r2SCAN+rVV10 gives BaSc2Se4 [Cmcm, #63] (remark: the crystal is unstable) an energy to release solid Se of 2.18 eV per Se atom. r²SCAN predicts that RaYCuSe3 [Cmcm, #63] has an energy to release solid Se of 1.28 eV per Se atom and a relative mass loss Δm/m0 for the first Se removal step of 6.4 %.